{"formula": "zircon-type hafnium orthosilicate", "case": "substitutional Co impurity at the Hf site, spin state with total moment 5 μB for defect charge 0 and 4 μB for defect charge -1", "xc": "HSE06 + one-dimensional multiphonon theory", "remark": "near or past the s-wave limit, so it only shows fast capture; such values missed their lab check badly, and real capture can be far faster", "hole capture cross-section σp at 300 K via direct multiphonon emission, defect charge q = -1 before capture [cm²]": 4.1e-14, "hole capture cross-section σp at 150 K via direct multiphonon emission, defect charge q = -1 before capture [cm²]": 8.5e-14, "hole capture cross-section σp at 450 K via direct multiphonon emission, defect charge q = -1 before capture [cm²]": 2.6e-14, "nonradiative hole capture coefficient at 300 K, direct multiphonon emission, for a centre initially in charge state -1 [cm³/s]": 2.5e-07, "thermal activation energy of σp near 300 K, hole capture by the defect in charge state -1 [eV]": -0.03}
{"formula": "reaction [Mn(C2O4)(H2O)4] + C2O4²⁻ ⇌ [Mn(C2O4)2(H2O)2]²⁻ + 2 H2O in aqueous solution", "case": "ligand, in any protonation state: oxalate", "xc": "ωB97M-V/SMD//B3LYP-D4 with no outer waters", "remark": "this method missed its lab check; the method's mean absolute error on like measurements is 9.3 log units", "log K for binding at 25 °C": 8.7, "standard-state reaction Gibbs free energy (25 °C) [kJ/mol]": -49.7}
{"formula": "Pd(111) + 30.5 F/nm² (adsorbed on the bare surface)", "case": "removal of one surface atom as PdF2(g), lateral cell area of 0.79 nm²", "xc": "RPBE//r2SCAN+rVV10", "remark": "not checked against measurements; a rebuilt layer, which a real surface needn't reach; an upper bound; its electronic state is in doubt", "ΔE_rem (minimum over sites found, any ligands supplied by the surface) [eV]": 1.89}
{"formula": "zinc-blende GaAs", "sg": "F-43m", "case": "Ga on As's site next to O on As's site, in its lowest form at each charge", "xc": "r²SCAN", "remark": "the spin is unsure", "ΔV_rel (q = +1, EF = EV) [Å^3]": -9.3, "relaxation volume in charge state +1 with the Fermi level at the conduction band minimum [Å^3]": 8.5, "lowest (most negative or least positive) strain derivative of the formation energy among defect orientations, (001) biaxial tension, charge state +1, Fermi level at the valence band maximum [meV/%]": -22, "biaxial strain coefficient of the defect formation energy ((001) plane, tensile positive), highest value over all orientations, charge state +1, Fermi energy at the valence-band edge [meV/%]": 88, "strain derivative of the defect formation energy for uniaxial stress along [110] (tensile strain positive), charge state +1, EF at the VBM, minimum over defect orientations [meV/%]": -50, "maximum strain derivative of the defect formation energy over orientations, uniaxial tension along [110], charge state +1, Fermi level at the VBM [meV/%]": 108}
{"formula": "bare m-HfO2(-111) surface", "case": "surface O atom (bonded to 2 Hf, and to Sn of the adsorbate; 0.1 Å above the adsorbate-free surface's top heavy atom) beside the adsorbed product of the step Sn(NMe2)4 → Sn(NMe2)3* + NMe2*, θ = 0.76 nm⁻²", "xc": "HSE06 ΔSCF on r2SCAN+rVV10 geometries", "remark": "its lab check passed, but had no case like this; the product may have lower forms", "BE(O 1s) relative to E_vac of the surface prior to adsorption (single-line experimental calibration) [eV]": 535.57, "O 1s relative binding energy (substrate line set to zero) [eV]": 0.09}
{"formula": "regular Al–O bond near the a-Al2O3/monolayer WSe2 interface", "case": "1.8 Å into the amorphous Al2O3 from interface 1, total charge 0, reaction: among the atoms of Al-O + HF, a step that breaks Al-O and O-H and forms Al-F and O-H", "xc": "HSE06+D3(BJ) + transition-state theory with a kT/h prefactor", "remark": "one path at one site in one model; a more direct path may be much lower; an end point may not be fully relaxed; may include a change elsewhere in the stack; not checked against measurements", "log₁₀ of the forward reaction rate (s⁻¹) including zero-point energy at 125 °C": 3.3, "log₁₀ of the forward reaction rate (s⁻¹) including zero-point energy at 400 °C": 7.5}
{"formula": "(100)-oriented Si0.5Ge0.5 in the 2×1 dimer reconstruction with one chemisorbed H at every dimer atom", "case": "surface Si atom (bonded to Si and 2 Ge, and to Si of the adsorbate; 0.1 Å below the adsorbate-free surface's top heavy atom) beside the adsorbed product of the step Si-H* + SiCl4 → Si-SiCl3* + HCl, θ = 0.82 nm⁻²", "xc": "r2SCAN+rVV10", "remark": "one random arrangement of the alloy; the product may have lower forms", "r(Si-Si) [Å]": 2.37, "shortest Si-Ge bond distance [Å]": 2.40, "largest bonded Si–Ge distance [Å]": 2.45, "d(Si_surf–Si_ads) [Å]": 2.32}
{"formula": "hydroxylated α-cristobalite SiO2(101) (single silanols, 4.9 OH/nm²)", "case": "band of the bend of OH bonded to Si (the lower in wavenumber of 2 such; one mode per cell) at the reacting site after the step O-H* + SiMe3(NEt2) → O-SiMe2(NEt2)* + CH4, lateral cell size 1.6 nm²", "xc": "r2SCAN+rVV10", "remark": "not checked against measurements; the product may have lower forms", "per-cell infrared absorption intensity for light polarized normal to the surface [km/mol]": 23}
{"formula": "N,N'-dimethylacetamidinate (Me-amd) dissociation Al(Me-amd)(CH3)* → Al(CH3)* + Me-amd* on Al/Ru-terminated RuAl(110)", "case": "Me-amd: N,N'-dimethylacetamidinate", "xc": "rev-vdW-DF2", "remark": "this method puts whole depositions too far uphill", "ΔEr (each adsorbed species calculated separately) [eV]": -0.10}
{"formula": "slab model of the antipolar orthorhombic Pbca Hf0.5Zr0.5O2 (100) surface (free-standing, 6 cation layers)", "case": "planes indexed in a 10.0 × 5.2 × 5.1 Å lattice, alternating hafnium and zirconium planes, 2 Cl replacing oxygen at each of 1 site(s) per 27 Å² per face", "xc": "r2SCAN on r2SCAN+rVV10 geometries", "remark": "not checked against measurements; the bare film is only metastable", "ΔE per O → 2 Cl exchange vs. the bare slab (HCl in, H2O out, negative if favorable) [eV]": -1.427}
{"formula": "zirconium orthosilicate", "sg": "I41/amd, no. 141", "case": "Mo in an interstitial position", "xc": "HSE", "remark": "a lower state may be missing; less sure for a partly filled d or f shell; an unsure finite-size correction; the host's gap may be too narrow; this method missed its lab check", "(6+/5+) level relative to the valence band maximum [eV]": 0.48, "(6+/5+) level's depth below the conduction band minimum [eV]": 5.97}
{"formula": "wurtzite cadmium selenide", "case": "Mn in an interstitial position", "xc": "r2SCAN+rVV10", "remark": "a lower state may be missing", "unpaired-electron count n_unp at a net charge of +2": 5, "unpaired-electron count n_unp at a net charge of +1": 4, "Mn local moment for q = +2 (PAW sphere) [Bohr magnetons]": 4.41, "Mn local moment for q = +1 (PAW sphere) [Bohr magnetons]": 4.02}
{"formula": "platinum dialuminide", "sg": "Fm-3m, no. 225", "case": "O in an interstitial position, metastable site, O coordinated by 3 Al, Pt host atoms relaxed off their lattice sites, 1.15 Å from nearest ideal Pt site", "xc": "r²SCAN", "remark": "not checked against measurements; the lowest interstitial has a host atom off its site, which may take a high barrier to reach", "site energy relative to the r2SCAN minimum, O surrounded by 3 Al with displaced host Pt, ZPE-uncorrected [eV]": 0.01}
{"formula": "all-amorphous HfO2-on-In2O3 stack", "case": "O atom (bonded to 1 H at 1.02 Å and 3 In at 2.17 to 2.26 Å; bonded to the added H; 3.4 Å into the amorphous In2O3 from the interface) at an O vacancy with added 2 H (charge +4; 5.2 Å into the amorphous In2O3 from the interface) in a stack", "xc": "PBEsol ΔSCF on HSE06 geometries", "remark": "atoms' shifts narrowly missed their lab check; one small model of the interface; includes a wider rearrangement of the stack; an unsure alignment; the passivant doesn't stay bonded at the defect", "O 1s XPS peak shift toward higher binding energy from the average position inside the amorphous In2O3 before the defect is introduced [eV]": 1.21, "oxygen 1s chemical shift excluding final-state screening, referred to the average photoemission line inside the amorphous In2O3 film without the defect [eV]": 0.64, "final-state contribution to the O 1s core-level shift relative to the mean line inside defect-free amorphous In2O3 [eV]": 0.57}
{"formula": "diamond (space group Fd-3m) doped with 3.12 at.% substitutional tellurium on carbon sites (5.5×10²¹ atoms/cm³)", "case": "periodic dopant array, charge state q = 0, cell fixed to the undoped r2SCAN lattice, local symmetry 3m, no SOC", "xc": "TASK on r2SCAN geometries", "remark": "not checked against measurements; another form is close in energy, and other methods may prefer it; its carriers are neither clearly free nor bound; the conduction band edge is ill-defined", "energy shift on doping of the lowest component of the split conduction band minimum [eV]": -0.857, "lowest-sublevel spectral weight of the split conduction band minimum (CBM) [%]": 69, "shift of the second-lowest split CBM level upon doping [eV]": 0.251, "spectral weight of the first excited sublevel of the split conduction band minimum (CBM) [%]": 21}
{"formula": "bare α-Al2O3(0001)", "case": "reaction WCl5 → WCl4* + Cl* (dissociative adsorption), periodic cell with a 1.37 nm² cross section", "xc": "r2SCAN+rVV10", "remark": "not checked against measurements", "ΔE from reactants at infinite separation to product [eV]": -3.29, "reaction energy referenced to the separated reactants, for the most favourable site found [eV]": -3.76}
{"formula": "palladium monosilicide", "sg": "Pnma, no. 62", "case": "freestanding [100]-oriented nanowire, 0.97 nm in diameter,, 28 atoms/cell, cell formula Pd14Si14, 300 K, I ∥ wire axis", "xc": "RPBE on rescaled r2SCAN geometries", "remark": "not checked against measurements; partly reconstructed from the ideal cut", "ballistic conductance G with a rigid -0.2 eV shift of the Fermi level [G₀]": 2.34, "ballistic conductance G with a rigid -0.1 eV shift of the Fermi level [G₀]": 3.53, "ballistic conductance G with a rigid +0.1 eV shift of the Fermi level [G₀]": 3.02, "ballistic conductance G with a rigid +0.2 eV shift of the Fermi level [G₀]": 3.66}
{"formula": "β-silicon nitride", "case": "substitutional B impurity at the Si site complexed with a substitutional Al impurity at the Si site, minimum-energy configuration at every charge state", "xc": "HSE", "remark": "the pair may not be bound; not checked against measurements", "minimum principal component of the elastic dipole tensor, charge state -2, Fermi level at the valence band maximum (positive for expansion) [eV]": -5.7, "P2 (principal elastic dipole components ordered P1 ≤ P2 ≤ P3, positive = expansive), q = -2, EF = E_VBM [eV]": -2.4, "maximum principal elastic dipole, charge -2, EF − E_VBM = 0 (positive for expansion) [eV]": -1.3}
{"formula": "amorphous Ru72B28 with one Ru atom replaced by Be", "case": "site-averaged", "xc": "r²SCAN", "remark": "not checked against measurements; a learned potential made the glass; sites were chosen for an easy hop of the host's atom", "binding energy of the solute–V_Ru pair at neighbouring sites (positive = bound) [eV]": -0.18, "vacancy-mediated migration barrier into an adjacent Ru vacancy [eV]": 0.50}
{"formula": "amorphous InGaZnO_x (In/Ga/Zn molar ratio 5/1/3)", "case": "O atom (bonded to 2 In and 2 Zn; 2.80 Å from the defect) at an O vacancy (charge +2; the missing O was bonded to 2 In and 2 Zn; nearest metals In at 2.1 Å, Zn at 2.4 Å, In at 2.6 Å, Zn at 2.8 Å and Zn at 2.8 Å)", "xc": "r²SCAN", "remark": "not checked against measurements; a learned potential made the glass; includes a lasting rearrangement of the glass; without the cell's charged background, about 0.2 eV higher per unit of positive charge; with the core hole its sign may differ", "O 1s binding energy shift in the initial-state approximation, relative to the O mean in the pristine film [eV]": 0.10, "O 1s BE shift (initial state only, same atom, defective minus pristine) [eV]": 0.03}
{"formula": "wurtzite ZnO", "sg": "P63mc", "case": "N on O's site next to Na on Zn's site, charge -1, spin 1/2, about C3v symmetry, nucleus: Zn with 1 N at 1.93 Å and 3 O at 1.98 to 2.01 Å, 1.93 Å from the atom with the most spin, mean of 3 alike", "xc": "DD-PBE0 on HSE06 geometries", "⁶⁷Zn quadrupolar coupling constant CQ [MHz]": -17.3, "spin density integrated over the atom's Voronoi cell [electrons]": 0.011}
{"formula": "gas-phase abstraction NbH3Cp2 + NH2 → NbH2Cp2 + NH3", "xc": "transition-state theory with Eckart tunneling on ωB97M-V//ωB97X-D3(BJ)", "remark": "not checked against measurements; overstated, as the saddle lies below the reactants", "log10 P_rxn (per collision, T = 100 °C, high-pressure limit)": -2.2, "log10 P_rxn (per collision, T = 200 °C, high-pressure limit)": -2.5, "log10 P_rxn (per collision, T = 300 °C, high-pressure limit)": -2.6, "log10 P_rxn (per collision, T = 400 °C, high-pressure limit)": -2.7}
{"formula": "free-standing (-111) slab of monoclinic (P21/c) ZrO2 with 6 cation layers", "case": "1 Zr replaced by Ba in the middle of the film, with 1 O vacancy, per 44 Å² cell, no adsorbates", "xc": "LDA on r2SCAN+rVV10 geometries", "remark": "not checked against measurements", "E_sol(Ba) per Ba, rocksalt BaO absorbed, monoclinic ZrO2 expelled [eV per Ba]": 1.572, "magnitude of the doping-induced change in the vacuum-level step [eV]": 0.22}
{"formula": "amorphous In-Ga-O with In:Ga = 2:1", "case": "O atom (bonded to 2 In and 1 Ga; to 2 In and 2 Ga without the defect; 2.08 Å from the defect) at an O vacancy with one H 2.6 Å away (charge -1; as H on metal; the missing O was bonded to 2 In and 1 Ga; the metals nearest to the vacant site are In at 1.4 Å, In at 1.9 Å, Ga at 2.2 Å, In at 3.4 Å and In at 3.4 Å)", "xc": "r²SCAN", "remark": "not checked against measurements; a learned potential made the glass; metals trap two of the electrons, and in HSE06 such forms are almost never as stable as charge +1; without the cell's charged background, about 0.2 eV higher per unit of positive charge; with the core hole its sign may differ", "O 1s binding energy shift in the initial-state approximation, relative to the O mean in the pristine film [eV]": -0.61, "O 1s BE shift (initial state only, same atom, defective minus pristine) [eV]": -0.10}